Calculated properties

With DFT (PBEsol), we obtain for monoclinic PtTiSO3 [Cm] an electronic density of states near the Fermi level (within about 0.4 eV) of 0.302 states/eV per atom. Calculations on Zr substituting for Mo in beta-MoB2 [R-3m] (1 in 8) with DFT (r2SCAN) yield a substitution energy E_sub of -0.58 eV. With hybrid DFT (HSE06), we obtain for tetragonal SnAg3Se4 [I-42m] an electronic density of states near the Fermi level (within about 0.4 eV) of 0.504 states/eV per atom. With DFT (r2SCAN), we obtain for a Cu3Au-type Cu3Pd(311) slab (thickness t = 4.4 Å) (remark: doubtful) an electronic density of states near the Fermi level (within about 0.2 eV) of 0.274 states/eV per atom. With DFT (PBEsol), we obtain for NbW6Mo5 [Immm] a theoretical energy band gap of 0.00 eV. With DFT (r2SCAN), we obtain for a δ-TiH2(111) slab (thickness t = 12.6 Å) (remark: doubtful: the average over energy may be far from the value at the Fermi level itself, and can even change the other way) an electronic density of states near the Fermi level (within about 0.2 eV) of 0.630 states/eV per atom. With hybrid DFT (HSE06), we obtain for a neutral barium-site vacancy (site 2 of 2) in trigonal BiSc2Ba3O9 [P-3m1] (30-atom cell, chemical potentials of the pure elements) (remark: doubtful: it includes the strain energy of another functional's geometry) a defect formation enthalpy ΔHf of 11.12 eV. With DFT (PBEsol), we obtain for cadmium replacing gallium in orthorhombic GaNi9Sr2 [Cmmm] (1/4 substitution) a lattice parameter a of 4.974 Å, a lattice parameter b of 8.787 Å, a c-axis lattice parameter of 7.817 Å, a mean distance between the dopant and its 8 nearest neighbours of 2.610 Å and a ΔV_atom/V_atom of 1.049 %. With hybrid DFT (HSE06), we obtain for trigonal Cu4NiCo [P3m1] (remark: doubtful: it includes the strain energy of another functional's geometry) a formation enthalpy of 0.04 eV/atom. Calculations on a freestanding sheet of Sn2ZrSe6 with TM yield an electron affinity χ of 5.72 eV. With vdW-DF-cx, we obtain for a cubic AlMo2Ti(110) slab [F-43m] (thickness t = 6.6 Å) a theoretical energy band gap of 0.00 eV. Calculations on beryllium replacing silicon in B20 NiSi [P213] (1/16 substitution) with hybrid DFT (HSE06) yield an electronic density of states near the Fermi level (within about 0.4 eV) of 0.213 states/eV per atom. Calculations on a monoclinic Pb5S2SeTe2(010) slab [C2/m] (thickness t = 6.5 Å) with hybrid DFT (HSE06) yield a surface formation energy of 0.47 J/m^2. Calculations on ZrTi4Co [P4/mmm] with PBEsol+DMFT yield a largest lasting magnetic moment of any d shell in the paramagnetic regime of 0.278 μB and a largest equal-time local magnetic moment of any d shell of 1.664 μB. With DFT (PBEsol), we obtain for a neutral Al vacancy (site 2 of 2) in Ga4Al2PAs5 [Pm] (24-atom cell, from the pure elements) (remark: doubtful) a defect formation enthalpy ΔHf of 3.57 eV. With DFT (PBEsol), we obtain for tantalum replacing zirconium (12-fold site) in trigonal Zr6SiSb2 [P31m] (1/18 substitution) a substitution energy E_sub of 0.88 eV. Calculations on a rhombohedral ZnSiO3(11-20) slab [R3m] (thickness t = 7.8 Å) with hybrid DFT (HSE06) yield an ionisation energy of 8.16 eV. With BEEF-vdW, we obtain for a neutral Cl vacancy (15-fold site) in Ba7F12Cl2 [P-6] (42-atom cell) a net μ_spin per cell of 1 μB and a highest spin moment of any atom of 0.014 μB. Calculations on Ti4Co7Ge6 [Im-3m] with optB88-vdW yield an electronic density of states near the Fermi level (within about 0.4 eV) of 0.796 states/eV per atom. With DFT (r2SCAN), we obtain for the (110) surface of BeZnTe2 [I-42d] (6.2 Å film) an electron affinity χ of 3.77 eV. With PBE0@PBE, we obtain for a freestanding sheet of monoclinic BiBr3 [P21/c] (1L) an electron affinity χ of 3.62 eV. With hybrid DFT (HSE06), we obtain for an orthorhombic NbTiHfSi6(110) slab [Imm2] (thickness t = 6.9 Å) (remark: doubtful: it includes the strain energy of another functional's geometry) a surface formation energy of 1.65 J/m^2. With rev-vdW-DF2, we obtain for a tetragonal SnHf2(001) slab [I4/mmm] (thickness t = 19.2 Å) a theoretical energy band gap of 0.00 eV. Calculations on monoclinic Nb2TiSnS8 [Cm] with PET-OMat-S (machine-learned potential) (remark: doubtful: it includes the strain energy of another functional's geometry) yield a formation enthalpy of -0.88 eV/atom. With hybrid DFT (HSE06), we obtain for a tetragonal Al4CuCo3(110) slab [P4/mmm] (thickness t = 10.0 Å) a theoretical energy band gap of 0.00 eV. Calculations on hydrogen replacing oxygen (3-fold site) in monoclinic PdTeO3 [P21/m] (1/18 substitution) with r²SCAN+rVV10 yield a net μ_spin per cell of 1 μB and a highest spin moment of any atom of 0.293 μB. With rev-vdW-DF2, we obtain for sulfur replacing selenium (site 1 of 2) in trigonal MoNb2Se2Te4 [P3m1] (1/8 substitution) (remark: doubtful: it includes the strain energy of another functional's geometry) a substitution energy E_sub of -0.32 eV. With hybrid DFT (HSE06), we obtain for tetragonal IrLaSbO [P4/nmm] an electronic density of states near the Fermi level (within about 0.2 eV) of 0.258 states/eV per atom. With DFT (r2SCAN), we obtain for lithium replacing copper in trigonal Al3Cu2 [P-3m1] (1/12 substitution) (remark: doubtful) a substitution energy E_sub of 0.70 eV. With DFT (r2SCAN), we obtain for MgMnTeSe [Pmm2] a V/N of 29.2 Å3/atom. With DFT (r2SCAN), we obtain for a tetragonal AlIn2ScN4(100) slab [I-4] (thickness t = 4.8 Å) an average distance from each atom to its closest neighbor of 1.936 Å, a slab thickness d between the centres of the outermost atoms of 2.836 Å and a minimum distance between any two atoms of 1.815 Å. Calculations on a hexagonal TaYN2(11-20) slab [P63/mmc] (thickness t = 4.7 Å) with r²SCAN+SOC yield an electronic density of states near the Fermi level (within about 0.2 eV) of 0.388 states/eV per atom.